Formula; Case; Functional; Remark; Result
O added to a regular Ge-Ge bond near the nitridated GeO₂/Ge(001) interface; at a depth of 1.1 Å in the Ge from interface 2; HISS; "one site in one model; one charge is only metastable; the defect moves or rebonds away from this site; the same calculation in HSE06 missed its lab check"; thermodynamic transition level ε(+1/0) relative to the Ge valence band maximum -1.30 eV
H interstitial near the HfO₂–Ge(001) interface; upper (001) Ge/HfO₂ face, interface 1, 7.0 Å into Ge, bonded to 2 Ge (charge +1) or 1 Ge (charge -1); TASK; "one site in one model; a metastable level in HSE06; the same calculation in HSE06 missed its lab check"; "thermodynamic transition level ε(+1/0) relative to the Ge valence band maximum 0.46 eV; thermodynamic transition level ε(0/-1) relative to the Ge valence band maximum 0.24 eV"
Ge monovacancy near the interface between SiO₂ and Ge(001); 4.9 Å deep on the Ge side of interface 1, 4 Ge bonds at the site; TASK; "one site in one model; one charge is only metastable; not converged with the cell's size; the same calculation in HSE06 missed its lab check"; "thermodynamic transition level ε(+1/0) relative to the Ge valence band maximum -0.41 eV; thermodynamic transition level ε(0/-1) relative to the Ge valence band maximum -0.03 eV"